- CoPtO2 delafossite: SOGGA11 near-Fermi-level density of states (DOS, window half-width ≈ 0.2 eV) 0.175 states/eV per atom, avg. Fermi velocity v_F 6.310 10⁵ m/s
- Cr4Nb5 [I4/mmm], on the lattice of V5Cr4: DFT (PBEsol) near-Fermi-level density of states (DOS, window half-width ≈ 0.2 eV) 0.567 states/eV per atom
- AlNbF3 [Pm-3m]: hybrid DFT (HSE06) near-Fermi-level density of states (DOS, window half-width ≈ 0.2 eV) 1.051 states/eV per atom
- La2InO2 [I4/mmm], +1.6% biaxial strain in the (001) plane: DFT (LDA) (remark: doubtful: the average over energy may be far from the value at the Fermi level itself, and can even change the other way) near-Fermi-level density of states (DOS, window half-width ≈ 0.2 eV) 0.945 states/eV per atom
- LaRu2GeSi [I4mm], +2.25% biaxial strain in the (001) plane: DFT (PBEsol) near-Fermi-level density of states (DOS, window half-width ≈ 0.2 eV) 0.463 states/eV per atom, strain energy per atom 15.34 meV/atom, average in-plane stress (tensile positive) 6.194 GPa
- CuNa5N2 [I4/mmm], at 6 GPa: DFT (r2SCAN) near-Fermi-level density of states (DOS, window half-width ≈ 0.2 eV) 0.306 states/eV per atom
- Ge2Ga2Se5 [P-3m1]: DFT (LDA) near-Fermi-level density of states (DOS, window half-width ≈ 0.2 eV) 0.211 states/eV per atom
- AgWHf [P4/nmm], on the lattice of HfTaAg: r²SCAN-L near-Fermi-level density of states (DOS, window half-width ≈ 0.2 eV) 0.459 states/eV per atom
- molybdenum(III) sulfide [P21/m], +0.5% uniaxial strain along [010]: GFN1-xTB (tight binding) (remark: doubtful: it relaxed to a cell whose proportions differ from the given one's by over 8%) near-Fermi-level density of states (DOS, window half-width ≈ 0.2 eV) 0.273 states/eV per atom, strain energy per atom 0.061 meV/atom, uniaxial stress (+ tensile, − compressive) 0.525 GPa
- Nb4ZnC2As [P-6m2]: DFT (LDA) near-Fermi-level density of states (DOS, window half-width ≈ 0.2 eV) 0.347 states/eV per atom
- Cu2Mo [I4/mmm]: WC near-Fermi-level density of states (DOS, window half-width ≈ 0.2 eV) 0.636 states/eV per atom, avg. Fermi velocity v_F 5.318 10⁵ m/s
- Cs3Rb3Bi2 [P3m1], +1.6% biaxial strain in the (0001) plane, other dimensions held: vdW-DF2 near-Fermi-level density of states (DOS, window half-width ≈ 0.2 eV) 0.795 states/eV per atom
- PdBa4 [Fdd2]: DFT (r2SCAN) near-Fermi-level density of states (DOS, window half-width ≈ 0.2 eV) 0.823 states/eV per atom
- Lu3O [R-3c], on the lattice of Y3O: DFT (r2SCAN) near-Fermi-level density of states (DOS, window half-width ≈ 0.2 eV) 1.024 states/eV per atom
- TaSnTiTe6 [P3m1]: HSE06+D3(BJ) near-Fermi-level density of states (DOS, window half-width ≈ 0.2 eV) 0.412 states/eV per atom
- Mo2Ga2C [P63/mmc], -0.8% uniaxial strain along [0001]: DFT (PBEsol) near-Fermi-level density of states (DOS, window half-width ≈ 0.2 eV) 0.402 states/eV per atom, strain energy per atom 0.766 meV/atom, uniaxial stress (+ tensile, − compressive) -2.388 GPa
- Bi4In2CuAu [P3m1], +1% biaxial strain in the (0001) plane, other dimensions held: DFT (r2SCAN) near-Fermi-level density of states (DOS, window half-width ≈ 0.2 eV) 0.481 states/eV per atom, strain energy per atom 1.807 meV/atom, average in-plane stress (tensile positive) 1.173 GPa
- TaNb4 [I4/m]: LAK near-Fermi-level density of states (DOS, window half-width ≈ 0.2 eV) 1.364 states/eV per atom
- Cd2IrSr2 [C2/m]: DFT (r2SCAN) near-Fermi-level density of states (DOS, window half-width ≈ 0.2 eV) 0.447 states/eV per atom
- GaBSb2 [Aem2]: DFT (r2SCAN) near-Fermi-level density of states (DOS, window half-width ≈ 0.2 eV) 0.295 states/eV per atom
- GaLaCaGe [Amm2], on the lattice of CaLaGaSi: hybrid DFT (HSE06) near-Fermi-level density of states (DOS, window half-width ≈ 0.2 eV) 0.324 states/eV per atom, avg. Fermi velocity v_F 4.227 10⁵ m/s, Hill shear modulus 38.83 GPa, Young's modulus (Voigt–Reuss–Hill average) 95.60 GPa, Poisson's ratio (Hill) 0.231, longitudinal sound velocity v_l (polycrystalline) 4.660 km/s
- Pd3TaSi5 [Imm2]: DFT (PBEsol) near-Fermi-level density of states (DOS, window half-width ≈ 0.2 eV) 0.522 states/eV per atom
- LiNi8 [I4/mmm]: DFT (r2SCAN) near-Fermi-level density of states (DOS, window half-width ≈ 0.2 eV) 1.148 states/eV per atom, near-E_F spin polarization -75.54 %, Hill shear modulus 90.08 GPa, Young's modulus (Voigt–Reuss–Hill average) 230.5 GPa, elastic stiffness constant C11 320.1 GPa, elastic stiffness constant C12 63.59 GPa
- Ga6Au3Pd [P3m1]: r²SCAN-L near-Fermi-level density of states (DOS, window half-width ≈ 0.2 eV) 0.318 states/eV per atom
- FeSn4 [P4/mcc], +0.5% biaxial strain in the (001) plane: DFT (PBEsol) near-Fermi-level density of states (DOS, window half-width ≈ 0.2 eV) 0.457 states/eV per atom, strain energy per atom 0.425 meV/atom, average in-plane stress (tensile positive) 0.501 GPa
- Cu2AgFe [I-4m2]: DFT (r2SCAN) near-Fermi-level density of states (DOS, window half-width ≈ 0.2 eV) 0.508 states/eV per atom, avg. Fermi velocity v_F 5.056 10⁵ m/s, near-E_F spin polarization -47.06 %, largest on-site spin moment 3.259 μ_B, orbital magnetic moment μ_L of the most magnetic species 0.062 μ_B
- PbGe3Se6 [Pm]: DFT (LDA) near-Fermi-level density of states (DOS, window half-width ≈ 0.2 eV) 0.354 states/eV per atom
- RuCo2IrSi4 [Pmmm], at 10 GPa: MVS near-Fermi-level density of states (DOS, window half-width ≈ 0.2 eV) 0.456 states/eV per atom
- sulvanite-type Cu3NbTe4 [P-43m]: SCAN near-Fermi-level density of states (DOS, window half-width ≈ 0.2 eV) 0.188 states/eV per atom
- Sc4AsSe4 [C2/m], on the lattice of Sc4AsTe4: TPSS near-Fermi-level density of states (DOS, window half-width ≈ 0.2 eV) 0.409 states/eV per atom
- La2P [I4/mmm]: DFT (LDA) near-Fermi-level density of states (DOS, window half-width ≈ 0.2 eV) 1.179 states/eV per atom
- WNbTi2C3 [Cm], +1.2% biaxial strain in the (001) plane: DFT (r2SCAN) (remark: doubtful: the average over energy may be far from the value at the Fermi level itself, and can even change the other way) near-Fermi-level density of states (DOS, window half-width ≈ 0.2 eV) 0.384 states/eV per atom